ωB97M-V//ωB97X-D3(BJ) run on the gas-phase dissociation BCpCl2⁺ → BCpCl + Cl⁺ (remark: not checked against measurements) finished: D(0 K) = 9.64 eV
scalar-relativistic r²SCAN run on isolated neutral F–Lu atom pair, stationary F atom bombarded by Lu at the stated lab energy, classical treatment, repulsive wall only, lowest state found (remark: not checked against measurements) finished: Sn at 1021 eV = 518 eV Å², Sn at 3063 eV = 962 eV Å², Sn at 10210 eV = 1710 eV Å², Sn at 30629 eV = 2530 eV Å²
transition-state theory on HSE06-D3(BJ)//r²SCAN+rVV10 with a CCSD(T) cluster correction run on α-cristobalite SiO2(101) surface with 4.9 single silanols/nm², etch step (*O)3SiCl + HCl(g) → (*O)2SiCl2 + *OH (HCl breaking the Si-O back bond), cell area 1.63 nm² (remark: r2SCAN+rVV10 missed its lab check on barriers) finished: log₁₀ of the barrier-crossing rate (s⁻¹ per free site) from the gas phase at 25 °C and 1 Torr = -26.0, log₁₀ of the barrier-crossing rate (s⁻¹ per free site) from the gas phase at 250 °C and 1 Torr = -14.0, log₁₀ of the barrier-crossing rate (s⁻¹ per free site) from the gas phase at 600 °C and 1 Torr = -7.5, log₁₀ of the surface reaction rate constant k (s⁻¹) from the adsorbed state at 25 °C = -21.3, log₁₀ of the surface reaction rate constant k (s⁻¹) from the adsorbed state at 250 °C = -7.1, log₁₀ of the surface reaction rate constant k (s⁻¹) from the adsorbed state at 600 °C = 0.4
B2GP-PLYP-D3(BJ)//ωB97X-D3(BJ) run on the gas-phase dissociative electron attachment e⁻ + EtPO3H2 → CH3CH2P(O)OH + OH⁻, parent molecule: ethylphosphonic acid (remark: not checked against measurements) finished: 0 K thermochemical limit for the reaction = 3.29 eV
PBE0-D3(BJ)/SMD//B3LYP-D4 run on solution-phase reaction H2O2 + Ge(GeH3)4 → H2O + Ge(GeH3)3(OGeH3) (solvent: water), 1 M undissociated species in pure water, implicit solvent only (remark: checked against only a few measurements) finished: G(products) − G(reactants) at 25 °C = -312.3 kJ mol⁻¹
rev-vdW-DF2 run on unmodified copper (111), ordered monolayer of the carboxylic acid C11H5F17O2 (R-COOH → RCOO* + ½ H2, R = 1H,1H,2H,2H-perfluorodecyl), 3.64 molecules per square nanometre, with 2 in the computational cell (remark: this kind of calculation missed its lab check; such tilts were far too large) finished: average chain tilt angle with respect to the surface normal = 29.5 degrees
harmonic transition-state theory on RPBE//rev-vdW-DF2 run on the reaction Si3H8* → SiH3SiHSiH3* + H* on Si-terminated TaSi2(10-12) (remark: the barrier may be too low, as DFT didn't follow the whole path; it probably has a faster way to split) finished: log10 of the forward rate coefficient in s⁻¹ at 200 °C = 10.9, log10 of the forward rate coefficient in s⁻¹ at 300 °C = 11.4, log10 of the forward rate coefficient in s⁻¹ at 400 °C = 11.8, log10 of the reaction probability per gas-surface collision at 300 °C = -6.3
HSE06 (partly with r²SCAN force constants) + T-matrix and Boltzmann transport run on monoclinic zirconia (No. 14), Al atom occupying a Zr lattice site (AlZr), charge state -1, free-carrier scattering neglected, defect concentration 1×10²⁰ cm⁻³, lattice parameters a < b < c (remark: the same calculation in r2SCAN missed its lab check on dopants that give free carriers; the defect's scattering is probably a little low; the host's anharmonic force constants fit less well than usual) finished: κph (∥ a, 300 K) = 9.49 W m-1 K-1, lattice thermal conductivity along the b axis at 300 K = 11.2 W m-1 K-1, lattice thermal conductivity perpendicular to the ab plane at 300 K = 8.43 W m-1 K-1
DD-PBE0 run on interstitial H in amorphous In-Ga-Zn oxide (In:Ga:Zn = 2:1:3), 162-atom sample no. 7 (remark: a learned potential made the glass; not checked against measurements) finished: conduction band minimum minus the (+1/-1) transition level from the lowest formation energy over sites in each charge state (only the hydride included for -1) = -0.56 eV, Ec − E(+1/-1), lowest-energy site for each charge state = 0.15 eV
TASK run on V_O defect in the interface region of a-SiO2 on a-InGaZnO4, interface model 2, d = 5.7 Å from interface 1 into a-SiO2, local coordination 2 × Si (remark: one site in one model; shallow levels aren't counted) finished: equilibrium trap charge state with EF at Ev of a-InGaZnO4 = 2 e, equilibrium charge state at EF = EC in a-InGaZnO4 = 0.00 e
r²SCAN ΔSCF on r²SCAN+rVV10 geometries run on amorphous Al2O3 with 7.2 OH groups/nm², C atom (bonded to 3 H and C; one of 3 alike) of intact adsorbed tBuCOOH, coverage = 0.90/nm2 (remark: one small patch, and a learned potential made the glass; the surface is metastable, as it has a lower form) finished: C 1s binding energy (referenced to the vacuum level of the adsorbate-free surface, calibrated to one measured line) = 290.41 eV
scalar-relativistic r²SCAN run on isolated neutral As–Y atom pair, lowest electronic state found, relative to the separated-atom limit (remark: not checked against measurements) finished: interaction potential at an internuclear distance of 0.7 Å = 625.5 eV, interaction potential at an internuclear distance of 0.8 Å = 378.9 eV, interaction potential at an internuclear distance of 0.9 Å = 242.1 eV, interaction potential at an internuclear distance of 1 Å = 159.1 eV, interaction potential at an internuclear distance of 1.1 Å = 105.5 eV, interaction potential at an internuclear distance of 1.2 Å = 69.73 eV